| Compound | Symmetry | System | Functional | γ_surf [J m-2] |
|---|---|---|---|---|
| (100) ordered ZrGe0.75Si1.25 surface | No. 38 | - | r2SCAN meta-GGA | 1.3 |
| (211) NbNi6Si surface | No. 221 | spin-unpolarized | r2SCAN meta-GGA | 2.4 |